crystal; symmetry; case; method; remark; change in relaxed ideal work of fracture per Pb atom (energy at the new surface minus that in the bulk, negative if embrittling) [eV]; relative change in relaxed cleavage energy compared with the pristine crystal [%]
rhodium; #225; decohesion at a (111) layer of lead atoms substituting for rhodium, 1 Pb per 4 primitive in-plane unit cells (planar density 4.0 × 10¹⁴ cm⁻²), electrically neutral cell, fracture plane between layers initially 2.19 Å apart; PBEsol on rescaled r2SCAN geometries; "the same calculation in r2SCAN missed its lab check; may be of another magnetic state"; -2.33; -30.7